Computed values

r²SCAN+rVV10 with HSE06 band edges gives BaSnF6(10-10) deposited on GdNbO4(010) (remark: 4f levels left out) a valence offset (film less substrate) of -2.95 eV and a conduction offset (film less substrate) of -0.385 eV.

r²SCAN+rVV10 gives IrO2(110) on a PbClF(001) substrate a shortest distance across of 2.39 Å and an interface dipole of 0.400 eV.

r²SCAN+rVV10 predicts that Si2CN4(100) on a BaTe(100) substrate has a work of separation of 0.524 J/m², a shortest distance across of 2.64 Å and an interface dipole of 1.05 eV.

r²SCAN+rVV10 with HSE06 band edges gives MgF2(101) deposited on BaS(100), fit 2 a valence offset (film less substrate) of -4.71 eV and a conduction offset (film less substrate) of 1.86 eV.

r²SCAN+rVV10 with HSE06 band edges predicts that SrNb2O6(101) covered by Re(10-10) (remark: this method failed a lab check: a barrier's change between two metals on one substrate) has an electron barrier of 0.271 eV and a hole barrier of 4.24 eV.

r²SCAN+rVV10 predicts that YGe(001) on a Sb2Te3(0001) substrate (remark: this method failed a lab check: work of separation) has a work of separation of 0.781 J/m².

r²SCAN+rVV10 with HSE06 band edges gives KN3(001) deposited on Li3TaO4(001) a valence offset (film less substrate) of 0.203 eV and a conduction offset (film less substrate) of -0.434 eV.

r²SCAN+rVV10 with HSE06 band edges gives a MgBr2/PtSeS van der Waals heterostructure an electron barrier from the lower sheet into the upper of 2.46 eV.

r²SCAN+rVV10 predicts that BAs(111)A on a K3P(0001) substrate, fit 4 has a work of separation of 0.672 J/m², a shortest distance across of 3.33 Å and an interface dipole of 2.90 eV.

r²SCAN with HSE06 band edges predicts that the La/ZnS(001) interface (remark: this method failed a lab check: a barrier's change between two contacts on one III–V crystal; this method failed a lab check: a barrier's change between two nitrides or other such compounds on Si or Ge) has an electron barrier of 0.692 eV and a hole barrier of 2.67 eV.

r²SCAN+rVV10 with HSE06 band edges predicts that ilmenite-type CaSnO3(0001) deposited on BaO(100) has a valence offset (film less substrate) of -3.13 eV and a conduction offset (film less substrate) of -1.55 eV.

r²SCAN+rVV10 with HSE06 band edges predicts that ZnTe(110) deposited on AcOCl(001), fit 2 has a valence offset (film less substrate) of 2.70 eV and a conduction offset (film less substrate) of -0.962 eV.